Calculated properties

We ran hybrid DFT (HSE06) on the (010) surface of Ag2TeS2Se [Cmc21] (12.6 Å film) and found that its computed energy gap is 2.14 eV. We ran hybrid DFT (HSE06) on C4HfMoTa2 [C2/m] and found that its computed energy gap is 0.00 eV. When Mg2O6TiZr [R3] is calculated with N12 (remark: doubtful), the hole conductivity effective mass (directional harmonic mean) is 2.292 m₀. We ran hybrid DFT (HSE06) on a cadmium dopant on an aluminum site (14-fold site) in Al3PtRu2 [Cmmm] (substitution level 1/12) and found that its density of states within about 0.4 eV of the Fermi energy is 0.244 states/eV per atom. When a neutral missing hydrogen atom (site 1 of 4) in AgC2N2H4S [P-1] (supercell of 60 atoms) is calculated with DFT (PBEsol), the cell spin magnetic moment is 1 μB and the largest local magnetic moment (spin contribution) is 0.207 μB. We ran MACE-MPA-0 (machine-learned potential) on CoNi2Ru3Si4 [P2/m] and found that its Debye characteristic temperature from elastic data is 444.3 K. We ran PET-MAD-S 1.6 (machine-learned potential) on La5S3SeTl [Cm] and found that its compression modulus is 81 GPa. We ran hybrid DFT (HSE06) on a niobium dopant on a titanium site in Co7Ge6Ti4 [Im-3m] (substitution level 1/8) and found that its density of states within about 0.4 eV of the Fermi energy is 0.357 states/eV per atom. Measurements on Al2Te3 (hexagonal) find a density of 4.5 g/cm³ (298 K). When aluminum telluride [I4_1md] is calculated with hybrid DFT (HSE06), the mass density is 4.049 g/cm³, the mean nearest-neighbour distance is 2.601 Å, the cell parameter a is 7.735 Å, the lattice parameter c is 11.98 Å and the average bond length from Te to its 2 closest atoms is 2.629 Å. We ran r2SCAN+D3(BJ)+SOC on Au3InMg2Y3 [Amm2] and found that its density of states within about 0.2 eV of the Fermi energy is 0.615 states/eV per atom. When Co3Ga6Ni2Ru [I4mm] is calculated with PET-OMat-S (machine-learned potential), the volume is 12.5 Å³ per atom. We ran DFT (r2SCAN) on a neutral missing silicon atom (site 2 of 4) in Ge3Si4 [I-4m2] (28-atom simulation cell, Ge-rich chemical potentials) and found that its formation enthalpy is 3.48 eV.